LaCoNiAs2 (Cmme), Ga substituting for As (4-fold site), 1 in 12 by r2SCAN+SOC => average DOS within approximately ±0.4 eV of the Fermi level 0.650 states/eV per atom
SbSe2, freestanding sheet by mBEEF => calculated largest spacing between adjacent energy levels near the Fermi level 1.395 eV, calculated ε(lowest unoccupied) − ε(highest occupied) 1.395 eV
D019 Co3Mo, antimony-on-molybdenum substitution, 1 of 6 replaced by MS-B86bl (remark: doubtful: it includes the strain energy of another functional's geometry) => substitution energy 0.47 eV
CoIr2Sc3Sn3 (P-62m), titanium-on-scandium substitution, 1 of 9 replaced by PBEsol => substitution energy 0.47 eV
VMnAl2 (P4/mmm), Ni substituting for Mn, 1 in 8 by PBEsol => lattice constant a 2.690 Å, lattice constant c 7.342 Å, average of the 12 shortest interatomic distances from the doping site 2.598 Å, relative change in volume per atom -0.750 %
KAlTe2 (C2/c) by r2SCAN => bulk modulus B0 14 GPa
Fe2Si (P-3m1), Sb substituting for Si, 8.33% Sb by r2SCAN+rVV10 (remark: doubtful: the run may have ended in a false, metastable or unconverged electronic or spin state) => average DOS within approximately ±0.4 eV of the Fermi level 0.735 states/eV per atom, DOS spin polarization near EF -26.64 %, total spin moment ms of the cell 42.27 μ_B, largest local spin magnetic moment μ_spin 2.732 μ_B
A15 NiV3, manganese-on-nickel substitution, 1 of 8 replaced by SevenNet-0 (machine-learned potential) => substitution energy -0.21 eV
BaTa2O6 (barium metatantalate) (P-31m), (10-11) surface, d_slab = 10.7 Å by HSE06 => calculated bandgap 5.92 eV; vs lab value: bulk BaTa2O6 (orthorhombic): band gap = 4.1 eV
PdSiS3 (C2/m) by r2SCAN (remark: doubtful: it includes the strain energy of another functional's geometry) => formation energy per atom -0.64 eV atom⁻¹
CaTiF6 (calcium hexafluorotitanate) (Fm-3m), (001) surface, d_slab = 4.1 Å by r2SCAN => surface energy per unit area 0.39 J/m²
Ga2Te5 (digallium pentatelluride) (I4/m), lead-on-gallium substitution, 1 of 16 replaced by r2SCAN+rVV10 => substitution energy 1.07 eV
CrGe2LiO6 (C2/c), (010) surface, d_slab = 8.5 Å by HSE12 => EA 3.20 eV
CdSb2Sn (I-42d), (110) surface, d_slab = 18.4 Å by PBEsol => E_vac − E_VBM 4.52 eV
Al3In2N5 (I-4m2), phosphorus-on-nitrogen substitution (site 3 of 3), 1 of 25 replaced by HSE06 => calculated largest spacing between adjacent energy levels near the Fermi level 2.150 eV, calculated ε(lowest unoccupied) − ε(highest occupied) 2.150 eV
AlAs5Ga7P3 (Cm), tellurium-on-arsenic substitution (site 4 of 5), 1 of 10 replaced by HSE06 (remark: doubtful: it includes the strain energy of another functional's geometry) => substitution energy 1.50 eV